Computed values

Within RPBE, a symmetric Σ5 [001] tilt grain boundary on the (210) plane of CsCl-type RuAl containing S in place of Al (with 0.84 solute atoms per square nanometre) (remark: not checked against measurements) is found to have a segregation energy at the most favorable site relative to the corresponding bulk RuAl site, negative if segregating of -1.01 eV.